Calculated properties

According to GAM, Co5Ge3 in Cmmm has a density of states within about 0.2 eV of the Fermi energy of 0.760 states/eV per atom, a spin polarisation near the Fermi level of -35.44 % and a maximum local spin moment of 1.001 Bohr magnetons.
At the DFT-LDA level, pyrite-type PtN2 (remark: doubtful) shows an average electron effective mass of 0.82 m_0.
According to DFT (PBEsol), Mg2Ge2NSb3 in C2 has a mean atomic volume of 24 Å³ per atom.
According to r2SCAN meta-GGA, Ga3Al2SbN3As3 in P31m has a calculated E_gap of 0.0 eV.
At the PBEsol+D3(BJ) level, Ge2H2Cl4 in P2_1/c (remark: doubtful) shows a harmonic average of the effective mass of holes over crystal directions of 2.563 m_0.
At the MACE-MPA-0 (machine-learned potential) level, Sr2La2CuAgO8 in Amm2 shows a mean atomic volume of 14 Å³ per atom.
According to PET-OMAD-S (machine-learned potential), the lead cadmium sulfide Pb6CdS7 in I4/mmm (biaxially strained by -1% in the (001) plane) has a mean atomic volume of 25 Å³ per atom.
At the MACE-MPA-0 (machine-learned potential) level, intermetallic La2Ni4ZnGa3 in P-4m2 (uniaxial strain ε = +2.4% along [110]) shows a strain energy of 0.692 meV/atom and an axial stress under uniaxial loading (tensile positive) of 0.513 GPa.
According to r2SCAN meta-GGA, CsIO3 in R3m (biaxially strained by -1.6% in the (0001) plane) (remark: doubtful: two programs disagree under PBEsol) has a harmonic average of the effective mass of holes over crystal directions of 0.893 m_0.
At the r2SCAN meta-GGA level, epsilon1-Cu3Ge in Pmmn (+2% uniaxial strain along [100]) shows a calculated E_gap of 0.0 eV.
At the MACE-MPA-0 (machine-learned potential) level, Sc4IrNi2Zn in R-3m shows a mean atomic volume of 17 Å³ per atom.
According to rev-vdW-DF2, Cl in I4/m (remark: doubtful: two programs disagree under rev-vdW-DF2) has a calculated smallest direct gap of 1.993 eV.
At the r2SCAN+rVV10+SOC level, intermetallic YZnPb in P6_3/mmc (biaxially strained by -0.75% in the (11-20) plane) shows a density of states within about 0.4 eV of the Fermi energy of 0.169 states/eV per atom, a strain energy of 1.074 meV/atom and an average in-plane stress (σxx + σyy)/2 (tensile > 0) of -0.982 GPa.
According to TM, BaY2Se3 in P-3m1 (P-3m1 order) (remark: doubtful: it includes the strain energy of another functional's geometry) has a formation enthalpy of -1.9 eV atom⁻¹.
At the DFT (PBEsol) level, V2WSiGe5 in P1 (-1.2% uniaxial strain along [010]) shows a mean atomic volume of 14 Å³ per atom.
At the PET-OMat-S (machine-learned potential) level, the zirconium platinum silicide Zr2PtSi2 in Immm shows a Hill-averaged shear modulus GH of 88.71 GPa, a Hill-averaged Young's modulus of 222.6 GPa, a Poisson's ratio (Voigt–Reuss–Hill average) of 0.254, an isotropic aggregate VP of 5.657 km s⁻¹, a vt (polycrystal) of 3.247 km s⁻¹ and a Debye temperature (elastic) of 416.6 K.
According to mBEEF, the magnesium manganese arsenide Mg6MnAs2 in P-62m (ordered, space group P-62m, 42% unlike pairs) (remark: not the ground state) has a density of states within about 0.4 eV of the Fermi energy of 0.360 states/eV per atom, a spin polarisation near the Fermi level of -13.71 % and a maximum local spin moment of 3.920 Bohr magnetons.
According to OFR2, intermetallic CsNa2Bi in Fm-3m has an average electron effective mass of 0.05 m_0.
At the r2SCAN meta-GGA level, the yttrium carbide YC in P-6m2 shows a density ρ of 5.022 g/cm³, an average nearest-neighbor distance of 2.555 Å, an a-axis length of 3.601 Å, a unit-cell parameter c of 2.971 Å and a minimum nearest-neighbour distance for Y of 2.555 Å.
According to HSE06 hybrid DFT, the copper molybdenum oxide CuMoO4 in Cmcm has a largest O–ligand distance in the first coordination shell of 1.995 Å.
According to DFT-LDA, MoAs in P63/mmc has a mean atomic volume of 16 Å³ per atom.
At the DFT (PBEsol) level, MgCu7S5Se3 in P3m1 shows a density of states within about 0.4 eV of the Fermi energy of 0.745 states/eV per atom.
At the AM05 level, the strontium copper indium sulfide SrCu3InS4 in Ama2 shows an average electron effective mass of 0.20 m_0.
At the HSE06 hybrid DFT level, Al3SbAs2 in P-3m1 shows a density of states within about 0.2 eV of the Fermi energy of 0.244 states/eV per atom.
At the r2SCAN+SOC level, intermetallic Pd5Pt in P-62m shows a mean atomic volume of 15 Å³ per atom.
According to PET-OMat-S (machine-learned potential), intermetallic TaCo in Pm-3m (biaxially strained by -2% in the (001) plane) (remark: not the ground state) has a mean atomic volume of 14 Å³ per atom.
According to r2SCAN+D3(BJ)-ATM, C14H4S12 in P-1 (biaxially strained by +1.2% in the (010) plane) has a harmonic average of the effective mass of holes over crystal directions of 1.514 m_0, a strain energy of 0.867 meV/atom and an average in-plane stress (σxx + σyy)/2 (tensile > 0) of 0.381 GPa.
At the DFT (PBEsol) level, the lithium lanthanum ruthenium oxide LiLa2RuO6 in C2/m shows an a-axis length of 9.559 Å, a unit-cell parameter b of 5.446 Å, a unit-cell parameter c of 5.583 Å, a density ρ of 6.763 g/cm³, an average nearest-neighbor distance of 2.033 Å and a cell angle beta (conventional cell) of 125.5 °.
According to r2SCAN meta-GGA, PdPt2AgO6 in Cmmm has a calculated E_gap of 0.0 eV.
At the BEEF-vdW level, RbClF6 in R-3m shows a mean atomic volume of 17 Å³ per atom.
According to DFT-LDA, C10H8P3O6V in C2 has a calculated E_gap of 0.6 eV.
At the r2SCAN meta-GGA level, intermetallic Ti4Pd3Au in Pm shows a magnetic moment of 0.3 Bohr magnetons per atom.